Computed values

Task: estimate the HSE06 result for GaAlCo$_2$Rh$_2$Mn$_2$ (space group No. 115) (superlattice with a 1 + 1 repeat).
Answer: density of electronic states g(E) within roughly 0.4 eV on either side of the Fermi level 0.387 states/eV per atom, spin polarisation near the Fermi level -43.26 % and largest atomic spin magnetic moment 3.913 μB

Task: estimate the PBEsol+DMFT result for Co4Fe2AlGa (space group Pmmn) (2 + 2 superlattice).
Answer: calculated VBM–CBM gap 0.0 eV

Task: estimate the HSE06 result for AgLaO$_2$ (space group No. 13).
Answer: average volume per atom 18 Å3/atom

Task: estimate the LDA result for CdPb$_2$S$_3$ (space group No. 71) (remark: doubtful: it includes the strain energy of another functional's geometry).
Answer: formation enthalpy -0.7 eV per atom

Task: estimate the r2SCAN+D3(BJ) result for Ta$_2$MoHfO$_8$ (space group No. 10) (superlattice with a 2 + 2 repeat).
Answer: crystallographic density D$_x$ 8.237 g cm⁻³, average nearest-neighbour interatomic distance 2.003 Å, lattice constant a 4.708 Å, unit cell dimension b 3.084 Å, lattice constant c 21.22 Å and β (conventional cell) 90.15 °

Q: What does TM give for Li$_4$SiGeTe$_6$ (space group No. 25) (superlattice with a 1 + 1 repeat) (remark: doubtful: it includes the strain energy of another functional's geometry)?
A: The formation enthalpy is -0.5 eV per atom.

Task: estimate the r2SCAN result for GaAl$_2$WTiHf (space group No. 10) (superlattice with a 2 + 2 repeat).
Answer: density of electronic states g(E) within roughly 0.4 eV on either side of the Fermi level 0.586 states/eV per atom

Task: estimate the r2SCAN result for ZnMgC (space group No. 123) (superlattice with a 4 + 4 repeat).
Answer: calculated VBM–CBM gap 0.4 eV

Task: estimate the r2SCAN result for Pd$_3$CoFe (space group No. 160) (remark: doubtful: it includes the strain energy of another functional's geometry).
Answer: formation enthalpy 0.0 eV per atom

Q: What does HSE06 give for AgFeY$_2$ (space group No. 123)?
A: The density of electronic states g(E) within roughly 0.4 eV on either side of the Fermi level is 0.471 states/eV per atom, the spin polarisation near the Fermi level is 9.73 % and the largest atomic spin magnetic moment is 2.550 μB.

Q: What does LDA give for AlSn$_2$Ni$_2$ (space group No. 164) (remark: doubtful: it includes the strain energy of another functional's geometry)?
A: The formation enthalpy is -0.3 eV per atom.

Q: What does r2SCAN give for In$_3$Pt$_2$ (space group No. 164)?
A: The average volume per atom is 20 Å3/atom.

Q: What does RPA@r2SCAN give for Hf2TiN (space group Cmmm)?
A: The formation enthalpy is -0.8 eV per atom.

Q: What does PBEsol give for TlZn$_2$Nb (space group No. 123)?
A: The density of electronic states g(E) within roughly 0.4 eV on either side of the Fermi level is 0.309 states/eV per atom.

Q: What does HSE06 give for CdHgAs2P2 (space group C222) (2 + 2 superlattice) (remark: doubtful: it includes the strain energy of another functional's geometry)?
A: The formation enthalpy is -0.1 eV per atom.

Task: estimate the PBEsol result for alpha-MoB.
Answer: density of electronic states g(E) within roughly 0.4 eV on either side of the Fermi level 0.350 states/eV per atom

Task: estimate the MS0 result for LaIrAs (space group I41md).
Answer: average volume per atom 22 Å3/atom

Task: estimate the mBEEF result for WMoTa$_2$N$_2$ (space group No. 11) (superlattice with a 2 + 2 repeat).
Answer: density of electronic states g(E) within roughly 0.4 eV on either side of the Fermi level 0.262 states/eV per atom

Task: estimate the SCAN result for Al$_2$MgSe$_4$ (space group No. 111) (remark: doubtful: it includes the strain energy of another functional's geometry).
Answer: formation enthalpy -1.1 eV per atom

Task: estimate the RPA@PBEsol result for MoCrCN (space group No. 164) (remark: doubtful: it includes the strain energy of another functional's geometry).
Answer: formation enthalpy -0.2 eV per atom

Task: estimate the WC result for SnAlAg$_2$Co$_4$ (space group No. 123) (superlattice with a 1 + 1 repeat).
Answer: density of electronic states g(E) within roughly 0.4 eV on either side of the Fermi level 0.976 states/eV per atom, spin polarisation near the Fermi level -43.19 % and largest atomic spin magnetic moment 0.958 μB

Task: estimate the TASK result for CdCuNiY (space group No. 160).
Answer: calculated VBM–CBM gap 0.0 eV

Task: estimate the N12 result for Sr6SnSiO2 (space group P4/mmm) (2 + 2 superlattice).
Answer: formation enthalpy -1.3 eV per atom

Task: estimate the optB88-vdW result for a sheet of Sb$_2$SSe$_2$ (double layer, interlayer rotation 180°, Se at the S top site).
Answer: calculated E$_g$ (direct) 0.492 eV

Task: estimate the SCAN result for Co$_3$PtZr$_2$Si$_4$ (space group No. 115).
Answer: density of electronic states g(E) within roughly 0.4 eV on either side of the Fermi level 0.433 states/eV per atom

Q: What does PBEsol+DMFT give for Co$_4$FeNb (space group No. 216)?
A: The largest local d moment surviving at long times in the paramagnet is 2.380 μB and the largest instantaneous d-electron local moment is 2.656 μB.

Q: What does HSE06 give for RhAuS$_2$ (space group No. 13)?
A: The average volume per atom is 18 Å3/atom.

Task: estimate the PET-MAD-S 1.6 (machine-learned potential) result for Al$_2$AsP (space group No. 187) (superlattice with a 3 + 3 repeat).
Answer: bulk modulus B$_0$ 96 GPa

Task: estimate the LDA result for Cr3Mo3Ge2 (space group R32) (1 + 1 superlattice).
Answer: density of electronic states g(E) within roughly 0.4 eV on either side of the Fermi level 0.685 states/eV per atom

Q: What does PBEsol give for Ni2ZnHgGa2 (space group P-4m2) (2 + 2 superlattice)?
A: The average volume per atom is 16 Å3/atom.

Task: estimate the HSE06 result for InAg$_2$ (space group No. 63).
Answer: density of electronic states g(E) within roughly 0.4 eV on either side of the Fermi level 0.243 states/eV per atom

Q: What does PBEsol give for Sn$_2$AlY$_2$ (space group No. 71)?
A: The formation enthalpy is -0.7 eV per atom.